Calculated properties

Si(111) surface with each topmost Si atom bonded to one H atom, etch step (*Si)3SiI + I2(g) → (*Si)2SiI2 + *SiI (I2 breaking the Si-Si back bond), supercell cross-section 1.15 nm² by rev-vdW-DF2//r2SCAN+rVV10 (remark: not checked against measurements) => adsorption energy before reaction (negative if bound) -0.42 eV
α-cristobalite SiO₂(101) at a hydroxyl coverage of 4.9 nm⁻² (one OH per silanol Si), reaction O-Si(SiCl3)Cl2* + N2H4 → O-Si(SiCl3)Cl(NHNH2)* + HCl (co-reactant's ligand exchange; following O-H* + Si2Cl6 → O-Si(SiCl3)Cl2* + HCl; the grafted Si is bonded to one O of the surface; SiCl3 = trichlorosilyl), slab area 1.63 nm² per cell by r2SCAN+rVV10 (remark: not checked against measurements) => adsorption energy before reaction (negative if bound) -1.07 eV, reaction energy (from the separated reactants to the separated products) 0.02 eV, reaction energy (from the separated reactants to the separated products, at the best site found) -0.08 eV, reaction energy (from the separated reactants to the adsorbed products, before desorption) -0.39 eV, desorption energy of the gaseous product 0.41 eV
Ge(100)-(2×1), with one OH and one H on each dimer, and every OH on the same side of the row, reaction O-H* + Ti(NMe2)4 → O-Ti(NMe2)3* + HNMe2 (first ligand exchange), 1.28 nm² cell by RPBE//r2SCAN+rVV10 (remark: not checked against measurements) => adsorption energy before reaction (negative if bound) 0.45 eV, reaction energy (from the separated reactants to the separated products) -0.61 eV, reaction energy (from the separated reactants to the adsorbed products, before desorption) 0.31 eV, desorption energy of the gaseous product -0.92 eV
β-Si₃N₄(0001) with surface group densities of 6.0 nm⁻² for NH₂ and 6.0 nm⁻² for NH, etch step (*N)2(*NH)TiF + HF(g) → (*N)2TiF2···*NH2 (HF adding across the Ti-N back bond (to *NH); Ti in place of the reacting Si atom), supercell cross-section 1.50 nm² by r2SCAN+rVV10 (remark: not checked against measurements) => adsorption energy before reaction (negative if bound) -0.75 eV, reaction energy (from the separated reactants to the product) -1.05 eV